First-principles data

[r2SCAN+rVV10] individual Ge adatom on the bare Ta-terminated (0001) face of θ-phase TaN (remark: this method missed its lab check on barriers; the program warned about an electronic state; the slab's magnetism may be an artefact): adatom migration barrier for hopping in the most favourable direction = 0.296 eV
[optB88-vdW//r2SCAN+rVV10] a-HfO2 with an OH site density of 6.7 sites/nm², reaction O-H* + Hf(OtBu)4 → O-Hf(OtBu)3* + tBuOH (Hf(OtBu)4 = tetrakis(tert-butoxo)hafnium) at a full inhibitor layer of acetylacetone (enol) (bound by Hacac + OH* → C5H7O2* + H2O; 3.3 per nm²), less one molecule per cell,, 1.19 nm² supercell (remark: not checked against measurements; a surface atom is drawn up, over an unknown barrier; one patch of a glass that a learned potential made): reaction energy before product desorption, relative to the separated reactants = 0.23 eV, reaction energy from the separated reactants to the separated products = 0.72 eV
[r2SCAN meta-GGA] tetragonal P42/nmc HfO2 co-doped with V on 6.25% of cation sites and N on 3.12% of anion sites, fully relaxed, single Hf30V2O62N2 SQS (remark: not checked against measurements): shortest pseudocubic lattice parameter = 5.055 Å, length of the middle pseudocubic axis = 5.056 Å, largest pseudocubic lattice parameter = 5.214 Å
[HSE06 hybrid DFT] polar Pca2₁ ZrO2 containing Al on 18.8% of cation sites together with compensating O-site vacancies on 4.69% of O sites, mechanically free, single Zr26Al6O61 SQS, monodomain, long axis as 1, polarization as 3, sign of P taken from the fluorite reference (remark: not checked against measurements; the polar phase is strongly distorted; functionals disagree widely): piezoelectric coefficient e33 = -0.66 C m⁻²
[harmonic transition-state theory on r2SCAN+rVV10//rev-vdW-DF2] reaction Ru(C2H5)Cp(CO)2* → Ru(C2H5)(CO)2* + (Cp)* on Ru(0001) precovered with 7.5 H per nm², surface cell area 1.59 nm² (remark: the same calculation in rev-vdW-DF2 missed its lab check on clean surfaces' barriers; DFT didn't follow the whole path; may be too fast, as any rise to the separated fragments isn't counted): log10 of the forward rate coefficient in s⁻¹ at 200 °C = 7.3, log10 of the forward rate coefficient in s⁻¹ at 300 °C = 8.3, log10 of the forward rate coefficient in s⁻¹ at 400 °C = 9.0, log10(reaction probability per collision from the gas) at 300 °C, site blocking by the layer ignored = 0.0
[r2SCAN meta-GGA] InGaZnO4 (amorphous, low density, 5.53 g/cm³), O atom (bonded to 2 In and 1 Zn; 3.16 Å from the defect) at an O vacancy holding two H (charge 0; as two H on metals; the missing O was bonded to 3 In and 1 Ga; nearest metals Ga at 1.9 Å, In at 2.3 Å, In at 2.4 Å, In at 2.8 Å and In at 3.6 Å) (remark: such values missed their lab check; a learned potential made the glass; includes a lasting rearrangement of the glass): ¹⁷O C_Q = 5.41 MHz, quadrupolar asymmetry = 0.29
[r2SCAN+rVV10//rev-vdW-DF2] adsorbed atomic silicon on Si-terminated NbSi2(10-12), surface cell area 1.53 nm² (remark: not checked against measurements; the surface itself rearranges): average formation energy per adsorbate with respect to SiH4 and H2 gases, 2.0 adsorbates/nm² = -0.41 eV, average formation energy per adsorbate with respect to SiH4 and H2 gases, 3.9 adsorbates/nm² = -0.37 eV, average formation energy per adsorbate with respect to SiH4 and H2 gases, 5.9 adsorbates/nm² = -0.34 eV
[HSE06 hybrid DFT] ceria (CeO2) (Fm-3m), Si replacing Ce: highest stable charge q = 4 e, lowest value of q among the stable charge states = 0.00 e
[LAK on r2SCAN geometries] Br-substituted ZnO (P63mc, O-site dopant fraction 2.78%, dopant concentration 1.2×10²¹ cm⁻³), periodically repeated neutral dopants, lattice constants fixed at the undoped r2SCAN values, no SOC (remark: the same calculation in HSE06 missed its lab check): theoretical ΔEg on doping (host-like band edges) = 0.026 eV
[r2SCAN meta-GGA] oxygen vacancy with incorporated chlorine near the interface between amorphous Al2O3 and the amorphous InGaZnO4 beneath it, 1.2 Å into the a-Al2O3 from interface 1 (remark: one site in one model; includes a wider rearrangement of the stack; not checked against measurements): binding energy Eb referenced to an isolated Cl atom, positive for a bound state, with the defect charge unchanged at +1 = 3.92 eV
[r2SCAN+rVV10] TiSi2(001) (Strukturbericht C54, clean surface), N atom (bonded to 2 C and Hf) of intact adsorbed HfCp(NMe2)3, at a coverage of 0.64/nm² (remark: the thin slab distorts; the surface is metastable, as it has a lower form; partly dissociated, with a bond stretched by over 18%): internuclear distance of the nitrogen-carbon bond = 1.45 Å, internuclear distance of the nitrogen-hafnium bond = 2.10 Å, vertical position with respect to the top non-H surface atom prior to adsorption = 4.5 Å
[HSE06 on r2SCAN geometries] amorphous In2O3, O atom (bonded to 3 In at 2.10 to 2.12 Å), defect-free, quenched sample 4 (remark: such values missed their lab check; a learned potential made the glass): ¹⁷O C_Q = 5.22 MHz
[r2SCAN ΔSCF on r2SCAN+rVV10 geometries] hydroxylated α-Al2O3(0001), with 15.3 bridging OH per nm², N atom (bonded to 2 C and Zr; accepting an H bond from O; one of 3 alike) of intact adsorbed Zr(NMe2)4, coverage 0.73 per nm² (remark: its lab check passed, but had no case like this): EB(N 1s) (adsorbate-free surface E_vac = 0, calibrated to one experimental line) = 401.93 eV
[r2SCAN+rVV10//rev-vdW-DF2] the reaction Ti(CH3CH(CH3)O)* + H* → Ti* + CH3CH(CH3)OH* on N/Ti-terminated TiN(100) (remark: this method puts whole depositions too far uphill): surface reaction energy ΔE, each adsorbate in its own cell = 1.91 eV
[RPBE on r2SCAN geometries] WN (Pm-3m), Ru replacing W (remark: not checked against measurements): heat of solution of ruthenium (references: bulk Ru and bulk W) = 1.39 eV
[spin-polarized r2SCAN+rVV10 on geometries relaxed without spin] a shorted capacitor of tetragonal (P4mm) PbTiO3 (001) between Pt(001) electrodes, 17 cation planes thick, ending in PbO, at -3% biaxial strain, fcc Pt strained to fit the film, abrupt single-domain model (remark: the same calculation in HSE06 missed its lab check): EC − EF at the interface that the polarisation points away from = 1.71 eV, n-type Schottky barrier with polarisation pointing towards the interface = 0.91 eV, hole barrier height for polarization directed away from the interface = 0.38 eV, hole Schottky barrier height with polarization pointing toward the interface = 1.17 eV
[ωB97X-D3(BJ)] gaseous C3F6⁻, doublet, anion of: hexafluoropropene: lowest Hirshfeld spin population among the carbon atoms = 0.05, most positive spin population of an individual carbon atom from Hirshfeld analysis = 0.50
[harmonic transition-state theory on optB88-vdW//rev-vdW-DF2] SiF2N(CH3)2* → SiFN(CH3)2* + F* on the Si-terminated tetragonal MoSi2(112) surface (remark: the same calculation in rev-vdW-DF2 missed its lab check on barriers): log10 of the forward rate coefficient in s⁻¹ at 200 °C = 5.2, log10 of the forward rate coefficient in s⁻¹ at 300 °C = 6.5, log10 of the forward rate coefficient in s⁻¹ at 400 °C = 7.5
[HSE06 on r2SCAN+rVV10 geometries] zinc-blende GaN co-doped with 4.17% Mg on the cation sublattice and 4.17% O on the anion sublattice, fully relaxed, single Ga46Mg2N46O2 SQS (remark: not checked against measurements): energy relative to the wurtzite-type (B4) structure = 21.7 meV per formula unit
[r2SCAN meta-GGA] N substituting for O in amorphous Al2O3 sandwiched between Mo(110) electrodes, distance to the outermost electrode plane 1.1 Å, interface 1, neighbours: 1 Al, 3 Mo, sheet density 8.9×10¹³ cm⁻² (remark: one site in one model; not checked against measurements): formation energy with EF at the electrode Fermi level, relative to N2 and O2 molecules = 2.52 eV
[scalar-relativistic ωB97M-V] an isolated pair of neutral H and Te atoms, lowest electronic state found, relative to the separate atoms (remark: not checked against measurements): interaction energy at a separation of 0.05 Å = 9689.3 eV, interaction energy at a separation of 0.07 Å = 6046.8 eV, interaction energy at a separation of 0.1 Å = 3509.3 eV, interaction energy at a separation of 0.125 Å = 2427.1 eV, interaction energy at a separation of 0.15 Å = 1772.3 eV, interaction energy at a separation of 0.2 Å = 1058.8 eV
[r2SCAN meta-GGA] TiB2 (P6/mmm), Ag migration by the vacancy mechanism, on Ti's site, paired with a vacancy of Ti: Bader charge of Ag in the lowest-energy configuration = 0.30 e, magnetic moment of the silver atom in the minimum-energy configuration = 0.0 μB, defect relaxation volume in the ground state = 3.5 Å^3, minimum Ag-B distance in the ground state = 2.33 Å, minimum Ag-Ti distance in the ground state = 2.92 Å
[r2SCAN+rVV10] Pt2 cluster on Al(111), lowest-lying isomer found, unreacted with the support (remark: this method missed its lab check): cluster binding energy per atom vs. separated adatoms on the surface (positive = bound) = 0.06 eV, energy required to detach a single atom from the cluster onto the bare surface as an isolated adatom = 0.12 eV, ΔE per atom relative to bulk metal = -0.37 eV, Eb = (E_slab + n E_atom − E_cluster/slab)/n = 6.48 eV
[DFT (PBEsol)] Co-containing symmetric tilt CSL boundary Σ13 (431)[-111] in fcc-Cu, boundary loaded with 1.02 solute atoms per nm² (remark: the same calculation in r2SCAN missed its lab check; the functionals disagree on the sign): energy change on moving the solute from its most stable bulk Cu site to the most stable segregation site (negative if bound) = 0.14 eV
[r2SCAN with a full core hole] amorphous oxide with a metal composition of In:Ga:Zn = 10:1:1, O atom (neighbours In at 2.03 Å (which has 4 O), In at 2.15 Å (5 O), In at 2.36 Å (6 O); 1.37 Å from the defect) at an O vacancy (charge +2; the missing O was bonded to 3 In; nearest metals In at 2.1 Å, In at 2.3 Å, In at 2.5 Å, In at 2.9 Å and In at 3.4 Å), broadened by 1 eV, energy scale aligned to the experimental peak of ZnO (remark: such values missed their lab check; a learned potential made the glass): E_onset (O K-edge, σ = 0.25 Mb) = 530.66 eV, centroid energy of the O K-edge absorption spectrum between 528 and 548 eV = 538.09 eV, position of the 1st of 3 absorption peaks at the O K edge = 532.7 eV, position of the 2nd of 3 oxygen K-edge absorption peaks = 536.3 eV, O K-edge photoabsorption peak location (no. 3 of 3) = 546.5 eV
[r2SCAN meta-GGA] amorphous gallium zinc oxide with an atomic Ga:Zn ratio of 5:1, O atom (bonded to 3 Ga; 2.17 Å from the defect) at an O vacancy (charge +2; the missing O was bonded to 3 Ga and 1 Zn; nearest metals Ga at 2.1 Å, Ga at 2.3 Å, Ga at 2.8 Å, Zn at 2.9 Å and Ga at 3.1 Å) (remark: not checked against measurements; a learned potential made the glass; includes a lasting rearrangement of the glass; without the cell's charged background, about 0.2 eV higher per unit of positive charge; with the core hole its sign may differ): initial-state chemical shift of the O 1s binding energy from its mean in the defect-free film = 0.07 eV, O 1s binding energy shift in the initial-state approximation, relative to the same atom without the defect = 0.55 eV
[DFT (PBEsol)] K at the Σ7 (321)[-111] symmetric tilt grain boundary in fcc Au, one solute atom per 0.95 nm² (remark: only its sign in r2SCAN was checked against measurements): Rice-Wang strengthening energy per solute atom (positive = strengthening, negative = embrittling), solute in its most stable site on either fracture surface = -2.12 eV
[ωB97X-D3(BJ)] gaseous IrI3⁺, quartet, cation of: iridium triiodide (remark: a ground state's spin is unsure): ZPE = 0.056 eV
[rev-vdW-DF2//r2SCAN+rVV10] SiO2 (amorphous, dried, strained exposed Si, 1.4 free OH/nm²), reaction O-H* + Ge2H6 → O-GeH2(GeH3)* + H2, 1.45 nm² supercell (remark: not checked against measurements; one patch of a glass that a learned potential made; the slab has a lower form): reaction energy before product desorption, relative to the separated reactants = -0.53 eV, reaction energy from the separated reactants to the separated products = -0.46 eV, reaction energy for desorption of the gaseous product = 0.06 eV
[HSE06 hybrid DFT] near-interfacial oxygen vacancy in the Al2O3/GaN(0001) system, a-Al2O3/GaN(000-1) N-face, interface 2, 3.2 Å into the a-Al2O3, site bonded to 3 Al (remark: one site in one model): net spin polarization N↑ − N↓ in charge state +2 = 0.00 μB, d(Al–Al), shortest across the vacancy in the +2 charge state = 4.22 Å
[LAK + Landauer transport] the fcc Ir(111) / 3 atomic planes of N-terminated rock-salt TiN(111) / fcc Ir(111) junction, listed from the bottom up, matched at 16:13:16 surface cells, strained by up to 0.5%, each crystal's close-packed rows turned from the last one's by 14° then 14°, the two leads aligned (remark: the same calculation in r2SCAN missed its lab check on sharp joins of pure metals; an idealized interface): area-normalized resistance = 3.28 fΩ m², 1 − T̄ (T̄ = mean electron transmission probability) = 85.8 %, area-normalised Landauer conductance, G/A = 0.2618 ×10¹⁵ S/m²
[r2SCAN meta-GGA] polar orthorhombic HfO2 (space group 29) with a cation-site Si fraction of 6.25%, Hf30Si2O64 SQS supercell, one configuration, matched to the polar phase's (001) plane at -2% biaxial strain, own lowest-energy orientation (remark: not checked against measurements): relative energy (polar Pca2_1 film = 0) = 0.0 meV per formula unit